Calculated properties

aqueous NH3, singlet / ωB97M-V/SMD//B3LYP-D4 with no outer waters / HOMO energy -10.225 eV / LUMO energy (may be a diffuse state) 1.528 eV / continuum solvation energy -13.8 kJ/mol / dipole moment 2.06 D
aqueous [Ir(NH3)5(H2O)] complex with a net charge of +4, geometry: octahedral, multiplicity: 2 / ωB97M-V/SMD//B3LYP-D4 with no outer waters / HOMO energy -12.566 eV / LUMO energy (may be a diffuse state) -4.181 eV / continuum solvation energy -3263.0 kJ/mol / dipole moment (about the center of mass) 0.24 D
[In(C5HF6O2)(H2O)4]²⁺ complex in water, octahedral, singlet, ligand bound by 2 carbonyl O; ligand, in any protonation state: hexafluoroacetylacetonate / ωB97M-V/SMD//B3LYP-D4 with no outer waters / HOMO energy -10.051 eV / LUMO energy (may be a diffuse state) -0.791 eV / continuum solvation energy -992.9 kJ/mol / dipole moment (about the center of mass) 26.99 D
[MnF2(H2O)4]+ in water, octahedral geometry, quintet state / ωB97M-V/SMD//B3LYP-D4 with no outer waters / HOMO energy -11.036 eV / LUMO energy (may be a diffuse state) -1.265 eV / continuum solvation energy -327.1 kJ/mol / dipole moment (about the center of mass) 4.85 D
aqueous [SnF2(OH)3(H2O)]⁻, octahedral, singlet / ωB97M-V/SMD//B3LYP-D4 with no outer waters / HOMO energy -10.703 eV / LUMO energy (may be a diffuse state) 0.377 eV / continuum solvation energy -328.9 kJ/mol / dipole moment (about the center of mass) 6.73 D
aqueous [Al(OH)3(H2O)2], trigonal bipyramidal, singlet / ωB97M-V/SMD//B3LYP-D4 with no outer waters / HOMO energy -10.375 eV / LUMO energy (may be a diffuse state) 0.521 eV / continuum solvation energy -147.7 kJ/mol / dipole moment 3.10 D
[Ti(C6H4NO2)(OH)3(H2O)] (solvent: water), distorted octahedral, singlet, ligand bound by 1 carboxyl O and 1 ring N; ligand, in any protonation state: picolinate / ωB97M-V/SMD//B3LYP-D4 with no outer waters / HOMO energy -10.057 eV / LUMO energy (may be a diffuse state) -0.038 eV / continuum solvation energy -129.6 kJ/mol / dipole moment 13.46 D
[Ba(H2O)9]²⁺ complex in water, capped square antiprismatic, singlet / ωB97M-V/SMD//B3LYP-D4 with no outer waters / HOMO energy -11.828 eV / LUMO energy (may be a diffuse state) 0.203 eV / continuum solvation energy -790.1 kJ/mol / dipole moment (about the center of mass) 4.90 D
aqueous [Ce(NH2OH)(H2O)7]³⁺, dodecahedral, doublet, ligand bound by 1 O on N, protonated at amine N; ligand, in any protonation state: hydroxylamine / ωB97M-V/SMD//B3LYP-D4 with no outer waters / HOMO energy -9.108 eV / LUMO energy (may be a diffuse state) 0.178 eV / continuum solvation energy -1795.2 kJ/mol / dipole moment (about the center of mass) 12.12 D
aqueous [Sn(OH)3(H2O)3]⁺, octahedral, singlet / ωB97M-V/SMD//B3LYP-D4 with no outer waters / HOMO energy -11.311 eV / LUMO energy (may be a diffuse state) 0.005 eV / continuum solvation energy -367.6 kJ/mol / dipole moment (about the center of mass) 7.59 D
monoanion [As(HPO4)(OH)4]⁻ in water solution, trigonal bipyramidal, singlet, ligand bound by 1 phosphoryl O, protonated at phosphoryl O; ligand, in any protonation state: phosphate / ωB97M-V/SMD//B3LYP-D4 with no outer waters / HOMO energy -10.300 eV / LUMO energy (may be a diffuse state) 0.549 eV / continuum solvation energy -330.3 kJ/mol / dipole moment (about the center of mass) 12.97 D
[Cr(HPO4)(H2O)5]+ in water, octahedral, quartet, ligand bound by 1 phosphoryl O, protonated at phosphoryl O; ligand, in any protonation state: phosphate / ωB97M-V/SMD//B3LYP-D4 with no outer waters / HOMO energy -10.070 eV / LUMO energy (may be a diffuse state) 0.087 eV / continuum solvation energy -531.4 kJ/mol / dipole moment (about the center of mass) 26.40 D